Computed values

- trigonal lithium barium telluride (Li2BaTe2) (P-3m1): AFQMC on cohesion (with the RPA's size correction) cohesive energy from auxiliary-field quantum Monte Carlo 3.53 eV atom⁻¹, fraction of the cohesive energy due to electron correlation 30 %